Calculated properties

- zinc blende InP, Er at the In position: r²SCAN+rVV10 nearest-neighbor Er-P distance (charge state 0) 2.64 Å, erbium displacement from the lattice site in the 0 charge state 0.13 Å
- ordered Ga0.25Al0.75P in P-43m, point defect Er_Al, ordered phase of the alloy: DD-RSH-CAM nearest-neighbor Er-P distance (charge state 0) 2.63 Å, erbium displacement from the lattice site in the 0 charge state 0.02 Å